DFT results

Formula	Case	Functional	Remark	Result
V_O + 2 F near the a-HfO2/a-SiO2 interface	5.5 Å into the a-SiO2 from interface 1	DFT (r2SCAN)	one site in one model; not checked against measurements	reaction energy of passivation with F2 as the atomic reservoir, E_F at midgap of amorphous HfO2 (negative if exothermic) -8.02 eV; passivation energy, 2 HF in and H2 out, exothermic < 0, Fermi level at amorphous HfO2 mid-gap -2.38 eV
single Mg adatom at a close-packed step of Au(100)	-	DFT-PBEsol	-	ΔE(terrace → step foot) -0.277 eV